{"formula": "tetragonal ZrOS", "sg": "#129", "xc": "r²SCAN+D3(BJ)-ATM", "heat of formation [eV per atom]": -2.86}
{"formula": "L12 Fe3Pt", "sg": "#221", "case": "(111)-oriented surface, 6.5 Å thick layer", "xc": "DFT (PBE)", "DOS within ~0.2 eV of EF [states/eV per atom]": 1.376, "near-EF spin polarization [%]": -67.42, "largest local magnetic moment (spin contribution) [μ_B]": 2.876}
{"formula": "ordered Ba0.8Sr0.2", "sg": "#87", "xc": "PET-MAD-S 1.6 (machine-learned potential)", "second-order elastic constant C44 [GPa]": 10.00, "Voigt-Reuss-Hill Poisson ratio ν_VRH": 0.238, "vL (polycrystal) [km s⁻¹]": 2.059, "polycrystalline shear wave velocity [km s⁻¹]": 1.208, "elastic Debye temperature θD [K]": 101.1}
{"formula": "AuAg3", "sg": "#59", "case": "(001)-oriented surface, 10.0 Å thick layer", "xc": "PET-OMat-S (machine-learned potential)", "specific surface energy [J/m^2]": 0.74}
{"formula": "kesterite-type Cu2ZnSnS4", "case": "In substituting for Zn, 1-in-4 replacement", "xc": "DFT (PBEsol)", "energy of substitution [eV]": 1.03}
{"formula": "Al3In3S7", "sg": "#6", "xc": "optB88-vdW", "remark": "doubtful: it includes the strain energy of another functional's geometry", "ΔH_mix relative to In6S7 (P21/m) and Al6S7 (P21/m) [meV atom⁻¹]": -17.63}
{"formula": "CeLaAl2Si2", "sg": "#44", "xc": "PET-OMat-S (machine-learned potential)", "heat of formation [eV per atom]": -0.62}
{"formula": "Sc3In2GaN6", "sg": "#12", "case": "(100)-oriented surface, 14.5 Å thick layer", "xc": "DFT (r2SCAN)", "specific surface energy [J/m^2]": 2.04}
{"formula": "AsP", "sg": "#160", "xc": "DFT (PBEsol)", "V/N [Å³ per atom]": 18.4}
{"formula": "ScCo2Si2", "sg": "#139", "case": "(100)-oriented surface, 3.7 Å thick layer", "xc": "DFT (PBE)", "remark": "doubtful: it includes the strain energy of another functional's geometry", "specific surface energy [J/m^2]": 2.16}
{"formula": "In3GaO6", "sg": "R3", "case": "neutral In vacancy (site 3 of 3), 40-atom cell", "xc": "DFT-LDA", "calculated largest energy gap near the Fermi level [eV]": 0.763, "calculated energy gap between occupied and unoccupied states [eV]": 0.034}
{"formula": "MgYAg", "sg": "#157", "case": "neutral vacancy on the Y sublattice, 27-atom cell, chemical potentials of the pure elements", "xc": "r²SCAN+D3(BJ)-ATM", "remark": "doubtful: it includes the strain energy of another functional's geometry", "formation enthalpy [eV]": 2.65}